[DFT-r2SCAN] Si in No. 227, Ta substituting for Si at an undissociated screw dislocation, Burgers vector 1/2⟨110⟩, line along ⟨110⟩, core structure: glide set, reconstructed with a double period, one defect per 15.4 Å of line (remark: this method missed its lab check): binding energy to the dislocation (positive if they attract, Fermi level 0.21 eV above the valence band) = 1.58 eV, binding energy to the dislocation (positive if they attract, Fermi level 0.57 eV above the valence band) = 1.57 eV
[dielectric-dependent r²SCAN hybrid on r²SCAN geometries] SiC in No. 216, C-site O in the core of the 90° C-core Shockley partial, Burgers vector 1/6⟨112⟩, line along ⟨110⟩, glide plane (111), core structure: glide set, with the double-period reconstruction, one defect per 12.3 Å of line (remark: the same calculation in r2SCAN missed its lab check in Si): binding energy to the dislocation (positive if they attract, Fermi level at mid-gap, charge 0 at the core and +2 in the bulk) = 2.09 eV